First-principles data

tetragonal intermetallic U2Pd2In (P4/mbm) by DFT (r2SCAN) => magnetic moment per atom 1.04 μ_B/atom
Pd3Pb2Te2 (Pmmn), neutral Pd vacancy (9-fold site), 28-atom cell by HSEsol => D(E) averaged from about 0.4 eV below to about 0.4 eV above EF 0.263 states/eV per atom
Pt5Ni (P-62m), (10-10) surface, 12.2 Å film by HISS => magnetic moment per atom 0.61 μ_B/atom
monoclinic Ba2Pt6SnGe (barium platinum tin germanide) (C2/m) by SOGGA => D(E) averaged from about 0.4 eV below to about 0.4 eV above EF 0.346 states/eV per atom